Calculated properties

We ran QSGW on ordered Sc0.75Al0.25N [Pm-3m] and found that its calculated smallest valence-to-conduction band gap at the same k-point is 1.537 eV.